First-principles data

Formula & Case & Method & Remark & Result \\
\hline
NbOI$_{2}$-structured NbOI$_{2}$ in the monolayer limit & biaxial strain ε = -2%, relaxation started from a polar configuration & r²SCAN+rVV10 & not checked against measurements; it has no polar well & lattice constant along the metal-oxygen chain axis 3.816 Å; lattice constant along the halogen-bridged axis 7.361 Å; distance between the top and bottom atomic planes 4.64 Å; metal dimerization (long minus short metal-metal distance across the halogen bridges) 1.238 Å; 2D stress along the metal-oxygen chain axis (positive if tensile) -3.54 N/m; 2D stress along the halogen-bridged axis (positive if tensile) -1.65 N/m \\
single layer of NbOI$_{2}$-type NbOCl$_{2}$ & biaxial strain ε = +1%, relaxation started from a polar configuration & DFT-LDA & not checked against measurements & lattice constant along the metal-oxygen chain axis 3.859 Å; lattice constant along the halogen-bridged axis 6.656 Å; distance between the top and bottom atomic planes 3.83 Å; metal dimerization (long minus short metal-metal distance across the halogen bridges) 0.804 Å; in-plane electric polarisation (P_2D) 132 pC/m; effective charge from the dipole moment per metal atom divided by its polar displacement 10.3 e \\
single layer of NbOI$_{2}$-type NbOBr$_{2}$ & biaxial strain ε = +4%, relaxation started from a polar configuration & DFT (PBEsol) & not checked against measurements & lattice constant along the metal-oxygen chain axis 4.018 Å; lattice constant along the halogen-bridged axis 7.244 Å; distance between the top and bottom atomic planes 4.08 Å; metal dimerization (long minus short metal-metal distance across the halogen bridges) 1.044 Å; in-plane electric polarisation (P_2D) 215 pC/m; effective charge from the dipole moment per metal atom divided by its polar displacement 8.7 e \\